DFT results

| formula | system | functional | remark | free-electron-to-donor ratio n/ND |
|---|---|---|---|---|
| GaAlAs2 (P-4m2) with Te on 1.56% of the As sites (3.4×10²⁰ cm⁻³) | ordered alloy, periodic array of neutral dopants, at the undoped r2SCAN lattice, no spin-orbit coupling | LAK on r²SCAN geometries | not checked against measurements | 1 |